DFT results

Calculations on near-interfacial V_O in an amorphous ZrO2/Al2O3 bilayer, both layers amorphous (distance to interface 2 = 0.6 Å, in a-ZrO2, nearest neighbors 1 × Al, 3 × Zr) with TASK (remark: one site in one model; a metastable level in HSE06; the same calculation in HSE06 missed its lab check) yield a +1/0 trap level above the valence band edge of amorphous ZrO2 of 3.15 eV. Calculations on near-interfacial V_O in an amorphous ZrO2/SiO2 bilayer, both layers amorphous (within a-SiO2, 3.1 Å beyond interface 1, first shell of 2 Si) with r2SCAN (remark: one site in one model; a metastable level in HSE06; the same calculation in HSE06 missed its lab check) yield a +2/+1 trap level above the valence band edge of amorphous ZrO2 of 2.44 eV and a +1/0 trap level above the valence band edge of amorphous ZrO2 of 1.63 eV.